{"compound": "Ba2Cu2SO3", "space_group": "Fmmm", "method": "HSE", "computed band gap [eV]": 0.00}
{"compound": "TaCo8(1 1 0) surface", "space_group": "I4/mmm", "system": "slab thickness = 10.6 Å", "method": "r2SCAN+rVV10", "computed band gap [eV]": 0.00}
{"compound": "ordered BaAgAs0.5Sb0.5(11-20) surface", "space_group": "P-6m2", "system": "slab thickness = 9.4 Å", "method": "HISS", "computed band gap [eV]": 1.21}
{"compound": "Co3Ag2Al(1 0 0) surface", "space_group": "C2/m", "system": "slab thickness = 8.1 Å", "method": "GGA-PBEsol", "computed band gap [eV]": 0.00}
{"compound": "zinc tungstate(0 1 0) surface", "space_group": "P2_1/c", "system": "slab thickness = 9.3 Å", "method": "HISS", "remark": "doubtful: the cells may differ in a second way, such as a distortion that only some of them made, so their differences needn't come from the stated change", "computed band gap [eV]": 5.32}
{"compound": "Ba2La4As3N2", "space_group": "I4/mmm", "method": "HISS", "computed band gap [eV]": 0.00}
{"compound": "Yb2O2S", "space_group": "P-3m1", "method": "EV93", "remark": "4f levels left out", "computed band gap [eV]": 3.69}
{"compound": "Ti2Pd2Ag", "space_group": "P4/mbm", "method": "r2SCAN+D3(BJ)-ATM", "computed band gap [eV]": 0.00}
{"compound": "SrCo2N2", "space_group": "I4/mcm", "method": "HSEsol", "computed band gap [eV]": 0.00}
{"compound": "Hf3Ru2Pd(1 0 1) surface", "space_group": "P4/mmm", "system": "slab thickness = 12.1 Å", "method": "HISS", "computed band gap [eV]": 0.00}
{"compound": "PdPtSn4", "space_group": "P4/mmm", "method": "GGA-PBEsol", "computed band gap [eV]": 0.00}
{"compound": "TaWS3Se", "space_group": "Cm", "system": "2D sheet, layer count 2", "method": "HSEsol", "computed band gap [eV]": 0.00}
{"compound": "YZr2N3(0 0 1) surface", "space_group": "I4/mmm", "system": "slab thickness = 20.9 Å", "method": "GGA-PBEsol", "computed band gap [eV]": 0.00}
{"compound": "Ta5W4Al", "space_group": "P4/mmm", "system": "(101) surface, 9.6 Å film", "method": "r2SCAN+SOC", "computed band gap [eV]": 0.00}
{"compound": "NiAgF2(11-20) surface", "space_group": "R-3m", "system": "slab thickness = 5.8 Å", "method": "HSE", "remark": "doubtful", "computed band gap [eV]": 0.39}
{"compound": "WSTe", "space_group": "R3m", "system": "2D sheet, layer count 1", "method": "GW (G₀W₀@r2SCAN)", "computed band gap [eV]": 2.22}
{"compound": "HfNb2Si2(1 0 0) surface", "space_group": "P4/mbm", "system": "slab thickness = 13.6 Å", "method": "WC", "computed band gap [eV]": 0.00}
{"compound": "YSc2InN4", "space_group": "Imma", "system": "(110) surface, 6.9 Å film", "method": "HSE", "computed band gap [eV]": 2.25}
{"compound": "MnNi2S6", "space_group": "C2/m", "system": "sheet, 2 layers", "method": "HSE", "computed band gap [eV]": 0.59}
{"compound": "Zr2ZnAl", "system": "(100)-oriented film, ~11 Å thick ({110} of the parent tetragonal lattice)", "method": "r²SCAN", "computed band gap [eV]": 0.00}
{"compound": "Zr4Pd3PtIn8", "space_group": "I4/mmm", "method": "HSE", "computed band gap [eV]": 0.00}
{"compound": "SrHN", "space_group": "Cmcm", "method": "TM", "computed band gap [eV]": 1.23}
{"compound": "NiAg5Au2In16", "space_group": "I222", "method": "HSE", "computed band gap [eV]": 0.00}
{"compound": "Fe2Pd8Sb", "space_group": "C2/m", "system": "(100) surface, 20.0 Å film", "method": "HSE03", "computed band gap [eV]": 0.00}